DFT results

Task: estimate the DFT-r2SCAN result for the 19 O atoms (those within 4 Å of the defect) at an O vacancy with one H 2.3 Å away (charge -1; as H on metal; the missing O was bonded to 1 In, 2 Ga and 1 Zn; the metals nearest to the vacant site are Ga at 1.6 Å, In at 1.7 Å, Ga at 2.5 Å, Zn at 2.6 Å and In at 3.7 Å) in amorphous InGaZnO_x (In/Ga/Zn molar ratio 1/2/1) (remark: not checked against measurements; a learned potential made the glass; metals trap two of the electrons, and in HSE06 such forms are almost never as stable as charge +1; without the cell's charged background, about 0.2 eV higher per unit of positive charge).
Answer: average defect-induced change in the initial-state O 1s binding energy of the same atoms -0.18 eV